Task: estimate the PBEsol on r2SCAN+rVV10 geometries result for a substrate-free HfO2 film with a thickness of 8 cation layers, cut parallel to the (011) plane of the polar Pca21 crystal (polar along c, 1 × (2 N in place of 3 O) on each face of the 37 Å² cell) (remark: not checked against measurements; includes the effect of the field from its faces' net charge; rough, as the bare film leaves this phase).
Answer: formation energy from the clean slab per 2 N substituted for 3 O (NH3 consumed, H2O released, negative if exothermic) 4.782 eV

Q: What does r2SCAN+rVV10 give for a free-standing (001) film of 4 cation layers cut from polar orthorhombic (Pca21) ZrO2 (polar axis c, with 2 × (O replaced by 2 F) on each face per 27 Å² cell, faces named by its polarization as cut) (remark: not checked against measurements; the film left that phase as it relaxed, and what it became depends on the search; rough, as the bare film leaves this phase)?
A: The substitution energy per O replaced with 2 F, relative to the clean slab, with HF as reactant and H2O as by-product (negative if exothermic) is -2.627 eV.

Q: What does HSE06 on r2SCAN+rVV10 geometries give for a substrate-free Hf0.5Zr0.5O2 film with a thickness of 6 cation layers, cut parallel to the (001) plane of the polar Pca21 crystal (polar axis c, Hf and Zr in alternate planes, with 1 × (O added as a peroxide) on each face per 26 Å² cell, faces named by its polarization as cut) (remark: not checked against measurements; the film left that phase as it relaxed, and what it became depends on the search; rough, as the bare film leaves this phase)?
A: The adsorption energy per O atom as peroxide, relative to the bare film and O2 (negative if favorable) is 0.127 eV.